Calculated properties

According to HSE06, the (100) surface of TlHBr2 (I4/mcm) (3.7 Å film) has a valence band maximum below the vacuum level of 6.98 eV.
At the LDA level, a (110) thin film of MgSbSe2Br (≈11-Å-thick layer, indices in the ordered crystal's lattice basis) shows a valence band maximum below the vacuum level of 5.94 eV.
At the LDA level, the (010) face of Pb3SnS4 (lead tin sulfide) (P21/m) (6.2 Å thick layer) shows a valence band maximum below the vacuum level of 4.83 eV.
According to revTPSS, Ba2AuO2I (11-20) (R-3m) (8.7 Å thick layer) has a valence band maximum below the vacuum level of 3.75 eV.
According to HSE06, the (010) face of SrCa2Te3 (strontium calcium telluride) (Immm) (9.6 Å thick layer) has a valence band maximum below the vacuum level of 5.05 eV.
At the r2SCAN level, CoPTe (100) (P21/c) (11.5 Å thick layer) shows a valence band maximum below the vacuum level of 4.84 eV.
According to PBEsol, an isolated sheet of Sb2S3 has a valence band maximum below the vacuum level of 5.03 eV.
At the HSE06 level, AuSbTe (110) (C2/c) (8.4 Å thick layer) shows a valence band maximum below the vacuum level of 5.12 eV.
According to r2SCAN, the (110) surface of In2Ti2O7 (C2/m) (15.6 Å film) has a valence band maximum below the vacuum level of 7.38 eV.
At the PBEsol level, Sr4O3F2 (001) (C2/m) (15.3 Å thick layer) shows a valence band maximum below the vacuum level of 4.73 eV.
According to HSE06, CdZnSSe (100) (Pmn21) (6.1 Å thick layer) has a valence band maximum below the vacuum level of 6.54 eV.
At the r²SCAN+D3(BJ) level, an isolated sheet of SrCaI4 (strontium calcium iodide) (P2/m) (1-layer) shows a valence band maximum below the vacuum level of 7.12 eV.
At the r²SCAN+D4 level, Al2PAs (11-20) (R-3m) (7.2 Å thick layer) shows a valence band maximum below the vacuum level of 4.87 eV.
At the TASK level, an isolated sheet of ZrSnSSe3 (Pmn21) (1-layer) shows a valence band maximum below the vacuum level of 6.32 eV.
According to r2SCAN, Ge2Te3 (11-20) (R-3m) (8.1 Å thick layer) (remark: doubtful: this method may have relaxed the cell to another structure than the given one) has a valence band maximum below the vacuum level of 4.57 eV.
At the PBEsol level, the (11-20) face of CsYMnBr6 (cesium yttrium manganese bromide) (P312) (14.0 Å thick layer) shows a valence band maximum below the vacuum level of 5.94 eV.